Simulation summary

heavily boron-doped Si₃Ge (P-4m2) with 4.17% silicon-site substitution (1.5×10²¹ cm⁻³), ordered alloy, periodic array of neutral dopants, site beside 4 Si, at the undoped r2SCAN lattice, site symmetry -42m, no spin-orbit coupling by LAK on r²SCAN geometries (remark: the same calculation in HSE06 missed its lab check; another form is close in energy, and other methods may prefer it) → computed carrier-induced bandgap shift at matched hole density (undoped host, uniform neutralising background) 0.030 eV, hole optical effective mass (undoped host, same hole concentration, jellium background) 0.391 mₑ, unscreened intraband plasma energy ħω_p of the undoped host cell charged with an equal number of holes in jellium 2.31 eV
the reaction SiOC(CH3)(CHC(CH3)(O))* → acac* + Si* on Ir(111), acac: acetylacetonate by rev-vdW-DF2 → O–Si distance in the transition state, breaking bond 2.43 Å, magnitude of the TS imaginary frequency with the slab atoms held fixed 149 1/cm, Bader charge on the adsorbate in the transition state (net) 0.33 e, ZPE correction to Ea,fwd -0.02 eV
pristine Mo(110) compared with an amorphous Si₃N₄ surface carrying 4.3 NH₂ and 4.3 NH groups per nm², initial uptake of bis(ethylbenzene)molybdenum after the inhibitor acetic acid (100 Pa; a full layer wherever it stays), precursor at 10 Pa by transition-state theory on rev-vdW-DF2//r²SCAN+rVV10 (no better than guessing on published processes) (remark: this method missed its lab check on sticking probabilities; first steps on ideal surfaces, not a film's selectivity; one patch of a glass that a learned potential made; the slab has a lower form; this approach missed its lab check on selectivity; uptake on Si3N4 is rough) → log10(R_Mo(110)/R_Si₃N₄) for uptake at 150 °C 3.0
AlH₂(CH₃)* → AlH₂* + CH₃* on Al-terminated Al₃Ti(110) by r²SCAN+rVV10//rev-vdW-DF2 (remark: this method puts whole depositions too far uphill) → reaction energy with each species adsorbed separately 0.65 eV
melt-quenched amorphous InGaZnO₄ (quench rate 3 K/ps), Ga atom (bonded to 4 O; 3.04 Å from the defect) at interstitial H (charge +1; as a hydroxyl; nearest metals In at 2.3 Å, Zn at 2.4 Å, Zn at 2.4 Å, Ga at 2.7 Å and In at 2.8 Å) by r²SCAN (remark: such values missed their lab check; a learned potential made the glass; includes a lasting rearrangement of the glass) → ⁷¹Ga quadrupole coupling C_Q (eQV_zz/h) -25.8 MHz, EFG asymmetry parameter η 0.37
gaseous PtBr, name: platinum monobromide by PBE0-D3(BJ)//ωB97X-D3(BJ) (remark: not checked against measurements; includes a large, rough spin-orbit shift) → vertical ionization potential 9.23 eV, electron affinity at the fixed neutral geometry 2.16 eV, EA_ad 2.16 eV, anion vertical detachment energy 2.16 eV
amorphous TiO2, one Ne atom, at one cell's lowest site, centred 2.33 Å from the nearest atom of the undisturbed glass, closest contact Ne to O 2.44 Å by PBE0-D3(BJ) on r²SCAN+rVV10 geometries (remark: not checked against measurements; a learned potential made the glass) → insertion energy (from the gas phase, negative when bound) 0.35 eV
monoclinic HfO2 in P21/c, Ta on Hf's site, charge 0, spin 1/2, about C1 symmetry, nucleus: O with 2 Hf at 2.04 to 2.14 Å and 1 Ta at 2.05 Å, 2.05 Å from the atom with the most spin by HSE → principal component of A(¹⁷O) with the smallest absolute value -2.82 MHz, oxygen-17 hyperfine interaction tensor eigenvalue with the middle absolute value 7.02 MHz, oxygen-17 hyperfine interaction tensor eigenvalue farthest from zero 7.40 MHz, core-polarisation term of the isotropic ¹⁷O HFCC 0.84 MHz